compound	space group	system	theory	remark	lowest ω_opt(Γ) (< 0 if imaginary) [cm-1]
ZrN	P6₃/mmc	biaxial ε_∥ = -0.8%, (0001) plane	PET-OMAD-S (machine-learned potential)	-	178.4
SnZnO₂	P3m1	-	PBEsol	-	52.54
CoAl2	P-3m1	-	PET-OMat-S (machine-learned potential)	-	162.8
δ-AuSn	P6₃/mmc	+3% [0001]/[112̄0] shear strain	PBE	doubtful: the differences between the cells may be largely numerical noise or rounding	54.01
LiCuO₂	C2/m	under 5 GPa pressure	optB88-vdW	-	208.3
Al2AsSb	R3m	-	SevenNet-l3i5 (machine-learned potential)	-	62.54
CSi3	P3m1	+0.5% uniaxial strain along [0001]	GFN1-xTB (tight binding)	-	128.9
In₂Ga₂NAs₃	Pm	-	MACE-MPA-0+D3(BJ) (machine-learned potential)	-	46.69
Pb₃ZrTi₂O₉	Pm	-	SevenNet-l3i5+D3(BJ) (machine-learned potential)	-	37.39
CrFePd₆	I4mm	-	SevenNet-0 (machine-learned potential)	-	71.32
AgCoO₂	R3̄m	-	PBEsol	-	-55.67
ordered Ge₀.₇₅Si₀.₂₅	C2/m	uniaxial [001] strain of +3%, laterally clamped	MACE-MPA-0 (machine-learned potential)	-	75.89
ScInO₃	C2/m	-	SevenNet-0 (machine-learned potential)	-	47.46
HfSSe	P2₁/m	-	PBE+D3(BJ)	-	58.66
BaAlPb	P-6m2	-	vdW-DF2	-	-86.80
RuCuAl	P3m1	under 9 GPa pressure	MACE-MPA-0 (machine-learned potential)	-	111.6